formula	symmetry	system	theory	result
Al4SnGeSb4	R3m	-	HSE06	theoretical least direct gap 0.96 eV
AgSe	No. 61	temperature: 300, bands: hse06, carriers: holes, doping: 19	phonons at Γ and the response to a field (r2SCAN)	static permittivity, as AMSET was given it 14.5; polar phonon's effective energy 7 meV